Crystal & Symmetry & System & Functional & Result \\
\hline
TiGe & P63/mmc & started as wurtzite & GGA-PBEsol & N(E) within ~0.2 eV of E$_F$ 0.272 states/eV per atom; average electron speed at the Fermi level 3.207 10⁵ m/s; relative total energy (P63/mmc phase taken as zero) 0.34 meV per atom \\
SnGeC$_2$ & Cm & under biaxial strain of +1% in the (001) plane & PET-MAD-S 1.6 (machine-learned potential) & strain energy 3.462 meV per atom; average in-plane stress (tensile positive) 3.884 GPa \\